Simulation summary

crystal, symmetry, theory, result
ordered Mg₀.₅Zn₀.₅RhGa, "P3̄m1, #164", r²SCAN, Mg-site V_zz -0.24 ×10²¹ V/m²; magnesium electric field gradient (EFG) asymmetry parameter 0.00; magnitude of e²qQ/h at the Mg site 1.17 MHz; highest nuclear quadrupole resonance frequency of magnesium 0.352 MHz; Rh-site V_zz 1.42 ×10²¹ V/m²; rhodium electric field gradient (EFG) asymmetry parameter 0.00
HfVCAs, "P6₃mc, #186", r²SCAN, formation enthalpy -0.82 eV per atom